DFT results

Q: What does r2SCAN+rVV10 give for the reaction SiH3(g) + H* → SiH4(g) (abstraction by a radical) at a surface C atom on (000-1)-oriented 4H-SiC with its surface capped by H atoms (in-plane supercell area of 0.98 nm²) (remark: this method missed its lab check on barriers)?
A: The activation barrier (from the adsorbed state) is 0.53 eV, the transition-state energy (relative to the separated reactants) is 0.36 eV, the reverse barrier (from the adsorbed products) is 0.11 eV and the overall barrier (largest rise from any state to a later one, desorption included) is 0.57 eV.